Calculated properties

[DFT (r2SCAN)] In3Sn (Pm-3m), neutral vacant indium site (Va_In), supercell size: 32 atoms (remark: doubtful): density of states within about 0.4 eV of the Fermi energy = 0.510 states/eV per atom
[DFT-LDA] CuGe2P3 (Cc), neutral vacant phosphorus site (Va_P) (site 1 of 3), 36-atom simulation cell, with respect to the elemental phases (remark: doubtful: it includes the strain energy of another functional's geometry): defect formation energy = 1.7 eV
[DFT (PBEsol)] Co2Al3 (R-3m): stiffness matrix element C13 = 74.93 GPa, stiffness matrix element C33 = 306.9 GPa, stiffness matrix element C44 = 56.92 GPa, largest single-site spin moment (m_max) = 0.567 μB, Hill-averaged Poisson ratio = 0.291, polycrystalline longitudinal sound velocity = 6.611 km/s
[DFT (r2SCAN)] Y3ScIr4 (P4/mmm) (remark: doubtful): density of states within about 0.2 eV of the Fermi energy = 0.333 states/eV per atom
[r2SCAN+SOC] Ti3NTe (Cmcm), neutral tellurium-on-titanium antisite defect (Te_Ti) (site 1 of 2), supercell size: 30 atoms: density of states within about 0.4 eV of the Fermi energy = 0.628 states/eV per atom
[DFT (r2SCAN)] (010)-oriented Ca2ScBiO6 surface (P21/c), film thickness 8.6 Å: ionization potential (IP) = 6.3 eV
[DFT (r2SCAN)] TaNb3W3 (Cmcm): density of states within about 0.4 eV of the Fermi energy = 0.805 states/eV per atom, energy relative to the composition-weighted average of Ta4W3 and Nb4W3 in their I4/mmm forms = 2.023 meV atom⁻¹
[hybrid DFT (HSE06)] InGa5P6 (R3), substitutional cadmium impurity at the indium site (Cd_In), 1 in every 4 substituted (remark: doubtful): substitutional energy = 1.4 eV